* gaseous bis(cyclopentadienyl)dimethylhafnium (HfCp2Me2), C atom (bonded to 3 H and Hf; one of 2 alike), isolated molecule: HSE06 ΔSCF on r2SCAN+rVV10 geometries (remark: its lab check passed, but lacked some of these elements) E_B(C 1s) (E_vac = 0, calibrated to one experimental line) 288.44 eV, shift in C 1s core ionisation energy relative to carbon attached to 4 H in CH4 gas -2.40 eV
* Si0.5Ge0.5(100)-(2×1), with one H on each dimer atom, C atom (in C5H11O2; bonded to 3 H and C; one of 3 alike) of reacted tBuCOOH (turned into C5H11O2 (with H from the slab, on Si)), coverage 0.82 per nm²: r2SCAN ΔSCF on r2SCAN+rVV10 geometries (remark: one random arrangement of the alloy; other products may be lower) BE(C 1s) relative to E_vac of the surface prior to adsorption (single-line experimental calibration) 289.72 eV
* bare Ru(0001), C atom (in C14H16Ru; bonded to H, 2 C and Ru; one of 5 alike) of reacted Ru(EtCp)2 (split into C14H16Ru (on Ru) and 2 × H (on Ru)), coverage 0.99 per nm²: r2SCAN ΔSCF on r2SCAN+rVV10 geometries (remark: its lab check passed, but had no case like this; other products may be lower) C 1s XPS peak position on a Fermi-referenced binding-energy scale calibrated with one measured line 284.31 eV
* pristine CoSi2(111) terminated by a complete Si–Co–Si triple layer, C atom (in C4H10Ga; bonded to 3 H and C; one of 2 alike) of reacted GaEt3 (split into C4H10Ga (on Co and Si) and C2H5 (on Si)), coverage 0.91 per nm²: r2SCAN ΔSCF on r2SCAN+rVV10 geometries (remark: its lab check passed, but had no case like this; other products may be lower) C 1s XPS peak position on a Fermi-referenced binding-energy scale calibrated with one measured line 283.94 eV